triclinic Sn2PtSe3S3 (P1) by OFR2 (remark: doubtful: it includes the strain energy of another functional's geometry) -> energy of mixing from Sn2PtSe6 and Sn2PtS6 in the P-31m structure 3.240 meV/atom